Task: estimate the HISS result for NiPd$_2$Ta (space group I4/mmm).
Answer: lowest optical phonon at the zone centre (negative if imaginary) 124.6 cm⁻¹

Task: estimate the DFT (PBEsol) result for Cu2TiN2 (space group P-3m1).
Answer: lowest optical phonon at the zone centre (negative if imaginary) 81.12 cm⁻¹

Q: What does r2SCAN meta-GGA give for AuCdF$_5$ (space group P-1)?
A: The lowest optical phonon at the zone centre (negative if imaginary) is 54.81 cm⁻¹, the mean electronic relative permittivity is 2.629 and the long-wavelength refractive index (mean over directions) is 1.621.

Task: estimate the GFN1-xTB (tight binding) result for Mo2SSe3 (space group P3m1) (+1.5% biaxial strain in the (0001) plane) (remark: doubtful: it relaxed to a cell whose proportions differ from the given one's by over 8%).
Answer: lowest optical phonon at the zone centre (negative if imaginary) 14.92 cm⁻¹

Task: estimate the PET-MAD-S 1.6+D3(BJ) (machine-learned potential) result for AgCN (space group P6mm) (remark: doubtful: it relaxed to a cell whose proportions differ from the given one's by over 8%).
Answer: lowest optical phonon at the zone centre (negative if imaginary) 154.8 cm⁻¹

Q: What does SevenNet-0+D3(BJ) (machine-learned potential) give for Al$_3$ScP$_4$S$_{12}$Se$_4$ (space group P1)?
A: The lowest optical phonon at the zone centre (negative if imaginary) is 46.83 cm⁻¹.

Q: What does r2SCAN+D3(BJ) give for C$_4$H$_{11}$NO$_2$Te (space group Pmn2$_1$) (at 3 GPa)?
A: The lowest optical phonon at the zone centre (negative if imaginary) is 63.27 cm⁻¹.

Task: estimate the DFT (PBEsol) result for Ba2AlSiP (space group P21/m).
Answer: lowest optical phonon at the zone centre (negative if imaginary) 49.79 cm⁻¹